{"compound": "the reaction (CH3)2NNH2* → N(CH3)2* + NH2* on Ru(0001) precovered with 1.9 (EtCp) per nm²", "system": "1.59 nm² cell", "method": "harmonic transition-state theory on rev-vdW-DF2", "remark": "this method missed its lab check on clean surfaces' barriers; may be too fast, as any rise to the separated fragments isn't counted", "log10 of the forward rate constant in s⁻¹ at 200 °C": 11.1, "log10 of the forward rate constant in s⁻¹ at 300 °C": 11.4, "log10 of the forward rate constant in s⁻¹ at 400 °C": 11.7}